Computed values

With r2SCAN on HSE06 geometries, we obtain for an Ag$_{Ga}$ center in GaN (charge -1, spin 1/2, about C3v symmetry, nucleus: Ag with 4 N at 2.14 to 2.20 Å, part of the defect, 2.14 Å from the atom with the most spin) (remark: transition-metal guests' couplings missed their lab check; the orbital term is left out, and may be large) a ¹⁰⁷Ag isotropic hyperfine parameter A$_{iso}$ of 68.9 MHz and an anisotropic ¹⁰⁷Ag hyperfine constant b (A$_∥$ = a + 2b) of -26.0 MHz.
With PBEsol on HSE06 geometries, we obtain for Ag on Zn's site next to a vacancy of O in wurtzite ZnO (P63mc) (charge +2, spin 1/2, about Cs symmetry, nucleus: Ag with 3 O at 2.04 to 2.13 Å, part of the defect and with the most spin) (remark: transition-metal guests' couplings missed their lab check; the orbital term is left out, and may be large) a ¹⁰⁷Ag isotropic hyperfine parameter A$_{iso}$ of 5.58 MHz and an anisotropic ¹⁰⁷Ag hyperfine constant b (A$_∥$ = a + 2b) of 20.2 MHz.